Ge4Te3SSe4, sheet by DFT (PBE) (remark: doubtful: the cell and its end members may not have kept one structure) -> mixing enthalpy ΔH_mix with respect to GeSSe and GeTeSe in the same 2D structure 5.436 meV atom⁻¹
Ge4 S3 Se4 Te1, nanosheet by DFT (PBEsol) (remark: doubtful: it includes the strain energy of another functional's geometry) -> mixing enthalpy ΔH_mix with respect to GeSSe and GeTeSe in the same 2D structure 7.090 meV atom⁻¹